Calculated properties

At the rev-vdW-DF2 level, the band of the antisymmetric Si-O stretch of O bonded to two Si (the lower in wavenumber of 2 such; one mode per cell) at the reacting site after the step O-H* + O-SiH3* → (O)2SiH2* + H2 (earlier: SiH3(NiPr2) binds at O-H and loses NiPr2 as HNiPr2) on amorphous SiO2 with 4.1 OH per nm² (1.5 nm² cell) (remark: such values missed their lab check in r2SCAN+rVV10; one small patch, and a learned potential made the glass; the product may have lower forms) shows a harmonic wavenumber of 1000 cm-1.
According to rev-vdW-DF2, the surface step AlF* + H* → Al* + HF* on an IrAl(110) surface terminated by both Al and Ir (remark: this method missed its lab check; no saddle was found on the path; the top lies below the separated reactants or products) has a top of the proposed energy profile, referenced to the individually adsorbed reactants of 2.52 eV.
At the r²SCAN+rVV10 level, a full inhibitor layer of diethyl disulfide (bound by Et2S2 → 2 C2H5S*) on clean TiN(100) surface (1.78 nm² cell, 2.8 molecules per nm²) (remark: this method missed its lab check on layers' densities and losses; its electronic state is in doubt) shows a layer-averaged reaction energy per molecule of -2.77 eV and an energy change on re-adsorption of the most loosely bound inhibitor molecule of -2.45 eV.
According to r²SCAN, an O vacancy (V_O) in disilicon dinitride oxide (Si2N2O) (space group Cmc21) (charge +2, atom: O with 2 Si at 1.62 Å, 3.3 Å from the defect) (remark: the vacancy's electrons may be shared out unevenly) has a net Bader charge on O in the ground state of -1.63 e and an O Bader charge variation ΔQ with respect to the perfect lattice of 0.01 e.
According to r²SCAN+rVV10, polar orthorhombic (Pca21) HfO2 with Gd on 12.5% of the cation sites and Nb on 12.5% of the cation sites (stress-free, one quasi-random Hf24Gd4Nb4O64 cell) has an effective coordination number (ECN) of Gd of 6.7, a mean interatomic distance from Gd to its bonded neighbors of 2.283 Å, an effective coordination number (ECN) of Hf of 6.7, a mean interatomic distance from Hf to its bonded neighbors of 2.133 Å, an effective coordination number (ECN) of Nb of 6.2 and a mean interatomic distance from Nb to its bonded neighbors of 2.035 Å.
According to r²SCAN with HSE06 band edges, substitutional C on the O site (C_O) in trigonal yttrium oxyfluoride (in the growth that favours it most, with chemical potentials relative to the elements of -0.14 eV for C and -5.94 eV for O) (remark: not checked against measurements) has a defect formation energy at the valence band maximum (q = +3) of -5.26 eV, a defect formation energy at the valence band maximum (q = +2) of -2.78 eV, a defect formation energy at the valence band maximum (q = +1) of 0.45 eV, a defect formation energy at the valence band maximum (q = 0) of 3.89 eV, a defect formation energy at the valence band maximum (q = -1) of 7.45 eV and a defect formation energy at the valence band maximum (q = -2) of 11.74 eV.
According to rev-vdW-DF2, IrH(PF3)3* → IrH(PF3)2* + PF3* on Ir(111) (remark: this method puts whole depositions too far uphill) has a ΔE_rxn (species adsorbed separately) of -0.56 eV.
According to LC-ωPBE-D3(BJ)/SMD//B3LYP-D4, the aqueous cleavage of the Ga-O bond of [Ga(H2O)5-OH2]³⁺ by water (3 further explicit waters, in pure water, water exchange) (remark: this method missed its lab check; continuum solvation is poor at so high a charge) has a G_rel of the reactant complex (RC) at 25 °C, with the infinitely separated reactants set to zero of -41.4 kJ/mol, a ΔGTS relative to the free reactants for Ga–O bond scission at 25 °C of 6.1 kJ/mol and a free energy of the product complex with respect to the isolated reactants at 25 °C of -36.6 kJ/mol.
According to r²SCAN+rVV10, O/ML-MoS2 at 8.6 O per nm² (1.40 nm² cell) (remark: a rebuilt layer, which a real surface needn't reach) has a valence band maximum of the slab relative to vacuum of -7.01 eV and a slab EC relative to the vacuum level of -6.82 eV.
At the GGA-PBEsol level, S substituting for W at the coincidence interface of tetragonal WSi2(110) with N-terminated TiN(111) (one solute atom per 0.71 nm², matched at 4:9 surface cells, rotated by 0.2°, TiN strained by 1.2% and 0.4%) (remark: the same calculation in r2SCAN missed its lab check; an idealized interface, with no sites tried inside the TiN; a lower, rearranged form isn't counted) shows an effect of solute on work of separation, per solute atom, Rice-Wang (positive = cohesion-enhancing, negative = embrittling), WSi2-side fracture surface carrying the solute of -4.08 eV.
At the BEEF-vdW on rescaled rev-vdW-DF2 geometries level, Al/Co-terminated CoAl(110) with one Co atom 0.2 Å below the surface replaced by Sb (Sb relaxes off the site) (remark: the same calculation in rev-vdW-DF2 missed its lab check on pure metals) shows a substitution energy ΔE_sub (Sb source: SbH3 gas minus 3/2 H2, Co sink: bulk ferromagnetic Co) of -1.42 eV and an E_segr from a like site at 4.1 Å depth to this site (negative if exothermic) of -4.59 eV.
At the r²SCAN level, an O atom (bonded to 2 Ga and 2 Zn; 3.55 Å from the defect) at an O vacancy (charge 0; the missing O was bonded to 1 Ga and 3 Zn; nearest metals Zn at 1.5 Å, Ga at 1.7 Å, Zn at 2.0 Å, Zn at 3.1 Å and Zn at 3.2 Å) in amorphous Ga-Zn oxide (Ga:Zn = 1:2) (remark: such values missed their lab check; a learned potential made the glass) shows a nuclear quadrupole coupling constant C_Q of ¹⁷O of 2.43 MHz and a quadrupolar asymmetry of 0.78.